Simulation summary

crystal & space group & case & functional & remark & result \\
\hline
Ag_Mo in free-standing monolayer 2H-MoTe$_2$ & - & - & DFT-HSE06 & - & thermodynamically stable charge state with the Fermi level at mid-gap 0.00 e; highest stable charge state 1 e; minimum stable defect charge q$_{min}$ -1 e \\
Zn2SnO4 (P4122) with W on 25% of the Sn sites (3.1×10²¹ cm⁻³) & - & periodic array of neutral dopants, at the undoped r2SCAN lattice, no spin-orbit coupling & DFT-r2SCAN & not checked against measurements; one dopant per cell can't show mixed charge states; dopant states pin the Fermi level, so the carrier count is an estimate & free-electron density normalized to the dopant density (n/N$_{dop}$) 0.07 \\
arsenic-doped 2H-MoTe$_2$ (P63/mmc) at a doping level of 2.6×10²⁰ atoms/cm³ (1% Te-site substitution) & - & bulk, supercell model with neutral dopants, fixed undoped r2SCAN+rVV10 lattice, Wyckoff site symmetry 3m & r2SCAN+rVV10 & not checked against measurements; the moment in the relaxation may come from a coarse k-mesh & spin magnetic moment per dopant atom 0.33 Bohr magnetons \\
O vacancy near the interface of SiO$_2$ on Si$_{0.75}$Ge$_{0.25}$(110) strained to Si & - & z = 5.1 Å into a-SiO$_2$ (z = 0 at interface 1), bonding neighbors: 2 Si & TASK & one site in one model; one charge is only metastable; the carrier is trapped on other atoms nearby; its rebonding leaves an atom further out short of a bond; the defect moves or rebonds away from this site; not converged with the cell's size; the same calculation in HSE06 missed its lab check & Fermi level position above the Si$_{0.75}$Ge$_{0.25}$ VBM where the stable charge state changes between +2 and +1 -0.19 eV \\
amorphous In-Ga-Zn-O (In:Ga:Zn = 1:3:2) & - & O atom (bonded to 2 Ga and 1 Zn at 1.84 to 2.01 Å), non-defective cell, melt-quench realization 6 & DFT-r2SCAN & such values missed their lab check; a learned potential made the glass & C_Q(¹⁷O) 5.54 MHz; η (EFG) 0.43 \\
w-AlN & - & Ge–O defect pair (Ge$_\text{Al}$–O$_\text{N}$), charge +1, spin 1/2, about Cs symmetry, nucleus: O with 3 Al at 1.83 to 1.84 Å, part of the defect, 2.48 Å from the atom with the most spin & r2SCAN on HSE06 geometries & this charge is never the stable one & electric quadrupole interaction constant eQV_zz/h of O-17 2.34 MHz; net unpaired spin inside the atomic Voronoi polyhedron 0.166 electrons \\
CoF2 adsorbed on Co/Si-terminated CoSi2(110) & - & - & detailed balance with unit sticking on optB88-vdW//rev-vdW-DF2 & the same calculation in rev-vdW-DF2 missed its lab check on binding energies; some starts fell apart, so it may be short-lived & log10 of the rate constant for desorption in s⁻¹ at 200 °C -10.5; log10 of the rate constant for desorption in s⁻¹ at 300 °C -5.7; log10 of the rate constant for desorption in s⁻¹ at 400 °C -2.4 \\
outward diffusion of N at the ferromagnetic Co(0001) surface & - & initial state: most stable site 2.15–4.3 Å deep, final state: most stable subsurface site down to 2.15 Å, moving atom: the most weakly adsorbed of 2 N per cell (4.2 nm⁻²), others remain adsorbed & RPBE + harmonic transition-state theory on rescaled rev-vdW-DF2 geometries and vibrations & not checked against measurements & log10 of the rate coefficient in 1/s at 200 °C -1.0; log10 of the rate coefficient in 1/s at 300 °C 1.4; log10 of the rate coefficient in 1/s at 400 °C 3.2 \\
HfZrO4 & Pc & Sc on Hf's site next to Sr on Hf's site, polar orthorhombic phase, Hf and Zr in alternate (001) planes, charge 0, spin 1/2, about C1 symmetry, nucleus: O with 1 O at 2.08 Å, 2 Zr at 2.19 to 2.32 Å and 2 Hf at 2.20 to 2.25 Å, 2.08 Å from the atom with the most spin & DD-PBE0 on HSE06 geometries & a lower, rearranged state exists & isotropic hyperfine parameter a for ¹⁷O -69.3 MHz; axial component of the ¹⁷O hyperfine tensor, (A∥ − A$_{iso}$)/2 -57.3 MHz; electric quadrupole interaction constant eQV_zz/h of O-17 -5.29 MHz; net unpaired spin inside the atomic Voronoi polyhedron 0.347 electrons \\
hydroxylated m-ZrO$_2$(001) at a bridging OH coverage of 7.5 nm⁻² & - & surface O atom (bonded to H and 2 Zr, and to Al of the adsorbate; 0.1 Å above the adsorbate-free surface's top heavy atom) beside the adsorbed product of the step O-H* + AlCl3 → O-AlCl2* + HCl, surface coverage 0.93 nm⁻² & HSE06 ΔSCF on r2SCAN+rVV10 geometries & its lab check passed, but had no case like this; the product may have lower forms & O 1s core-level binding energy (CLBE, from the surface's pre-adsorption vacuum level, aligned to one measured peak) 537.20 eV; XPS chemical shift of O 1s from the substrate component 2.15 eV \\
NiCl$_2$(10-14) facet & - & ligand transfer Cl* + Hdmae → dmae* + HCl (dmae = 2-dimethylaminoethoxide), which hands dmae to a top Ni atom (originally bonded to 5 Cl), 1.44 nm² surface cell & rev-vdW-DF2//r2SCAN+rVV10 & r2SCAN+rVV10 missed its lab check on barriers; a higher saddle may lie on the way; a lower path may exist; the barrier may be largely the molecule's release from another site & activation energy E$_a$, referenced to the adsorbed state 1.51 eV; transition-state energy relative to the separated reactants 0.19 eV; activation energy of the reverse reaction, measured from the adsorbed products 0.77 eV \\
alpha-GaN & - & Sc–N defect pair (Sc$_\text{Ga}$–N$_\text{i}$), charge 0, spin 1/2, about C1 symmetry, nucleus: Ga with 4 N at 1.84 to 1.93 Å, 1.84 Å from the atom with the most spin & DD-PBE0 on HSE06 geometries & the isotropic part lacks core polarization & isotropic hyperfine parameter a(⁶⁹Ga) -64.3 MHz; ⁶⁹Ga anisotropic hyperfine parameter b (A∥ = a + 2b) 1.61 MHz \\